DFT results

Formula	Symmetry	Case	Method	Result	experimental value
Al4 As3 Sb1	P-43m, no. 215	-	PBE0	theoretical band gap 2.1 eV	-
Hf1 Se2	-	atomically thin sheet	LDA	theoretical band gap 0.3 eV	-
LiGaO2	Pna21	-	SevenNet-0+D3(BJ) (machine-learned potential)	GH 41.03 GPa; Hill-averaged Young's modulus 106.8 GPa; polycrystalline Poisson's ratio ν (Hill average) 0.301; polycrystalline longitudinal elastic wave velocity vl 5.892 km/s; transverse acoustic velocity vT in polycrystalline form 3.144 km/s; Debye characteristic temperature from elastic data 472.1 K	transverse speed of sound 3500 m/s (orthorhombic, class 2mm, piezoelectrically stiffened shear mode v4D)
HfZrSe4	-	sheet, +1% uniaxial strain along a shortest lattice vector	rVV10	VBM depth below vacuum 5.5 eV	-